First-principles data

r²SCAN+rVV10 gives bis(ethylcyclopentadienyl)manganese adsorbed on clean TiN(100) (1.16 nm² of surface per supercell) (remark: crowded by its periodic images; the adsorbed molecule has a nearly broken bond) a d_min(Mn_molecule–N_surface) of 1.99 Å, a d_min(C_molecule–Ti_surface) of 2.59 Å, a maximum Mn-C bond elongation upon adsorption of 91 % and a total Bader charge of the adsorbed molecule of -0.35 e.